compound & space group & system & method & out-of-plane strain normal to (0001) [%] \\
\hline
hexagonal zinc(II) sulfide & P63mc & (0001) biaxial strain, ε = +1% & DFT (r2SCAN) & -0.568 \\